DFT (PBEsol) predicts that a Ga$_{Sn}$ center in LaPt$_3$Sn (space group P2, monoclinic) (1 in 6) (remark: doubtful: it relaxed to a cell whose proportions differ from the given one's by over 8%) has a near-Fermi-level density of states (DOS, window half-width ≈ 0.4 eV) of 0.409 states/eV per atom.
hybrid DFT (HSE06) predicts that a v$_{Ti}^{0}$ center (8-fold site) in Ti$_5$Ta$_5$Si$_6$ (space group Amm2, orthorhombic) (32-atom cell) has a near-Fermi-level density of states (DOS, window half-width ≈ 0.4 eV) of 0.506 states/eV per atom.
HISS gives MgRuFeP2 (space group I-4m2) a near-Fermi-level density of states (DOS, window half-width ≈ 0.4 eV) of 0.357 states/eV per atom.
DFT (r2SCAN) predicts that Tl$_2$TcF$_6$ (space group P$\bar{3}$m1, trigonal) (remark: doubtful: the average over energy may be far from the value at the Fermi level itself, and can even change the other way) has a near-Fermi-level density of states (DOS, window half-width ≈ 0.4 eV) of 0.927 states/eV per atom.